Crystal & Symmetry & Case & Theory & Longest distance from V to its first shell of neighbours [Å] & Change in volume [%] \\
\hline
orthorhombic V$_{5}$Si & #65 & pressurized to 4.5 GPa & r2SCAN & 3.097 & -2.116 \\